CoPtNi$_2$ (P4mm, No. 99) | EAM (force field) | lowest zone-center optical phonon frequency (negative if imaginary): 104.2 cm⁻¹
ZnGeTe2 (P4/mmm) | PET-OMat-S (machine-learned potential) | lowest zone-center optical phonon frequency (negative if imaginary): -72.60 cm⁻¹
ScAg$_2$ (I4/mmm, No. 139), uniaxial [110] strain of +1.5%, laterally clamped | PBE | lowest zone-center optical phonon frequency (negative if imaginary): 109.7 cm⁻¹
cuprite (dicopper oxide) | rigid-ion Morse (force field) | lowest zone-center optical phonon frequency (negative if imaginary): -32.32 cm⁻¹